First-principles data

compound	symmetry	functional	remark	mixing enthalpy (reference states: V and Zr, both in space group Im-3m) [meV atom⁻¹]
Zr3V	Fm-3m, no. 225	GGA-PBEsol	doubtful: it includes the strain energy of another functional's geometry	135.6